Simulation summary

| Formula | Symmetry | Case | Theory | Electron work function [eV] | observed |
|---|---|---|---|---|---|
| gamma-CuTi-type ZrAg | - | (1 1 0) surface plane, 7.3 Å film | DFT (r2SCAN) | 4.10 | - |
| fcc Co | - | (1 1 1) surface plane, 12.0 Å film | DFT-PBEsol | 5.20 | Co (fcc, Fm-3m): work function 5 eV |
| NiAl2 | P-3m1 | (11-20) surface, 5.6 Å film | DFT-PBE | 4.36 | - |
| ordered In0.5Ga0.5P | No. 166 | (11-20) surface plane, 7.6 Å film | DFT-PBE | 4.84 | - |
| NiCuSb2 | No. 164 | (11-20) surface plane, 8.1 Å film | DFT-PBEsol | 4.58 | - |
| Hf3TaS3Se5 | - | sheet | DFT (LDA) | 5.32 | - |
| TaTiSi2 | No. 166 | (11-20) surface plane, 5.4 Å film | DFT-PBEsol | 4.46 | - |
| MnP-type PtGe | Pnma | (001) surface, 9.1 Å film | DFT (r2SCAN) | 4.78 | - |
| B19 TiAu martensite | - | (1 1 0) surface plane, 7.3 Å film | DFT-PBE | 4.04 | - |
| Fe2Co3 | No. 139 | (0 0 1) surface plane, 14.2 Å film | PW91 | 3.74 | - |
| Fe2Co | Fmmm | (100) surface, 7.0 Å film | DFT (LDA) | 3.85 | - |
| WP | - | slab model of the (100) surface, about 11 Å thick | DFT-PBE | 4.91 | - |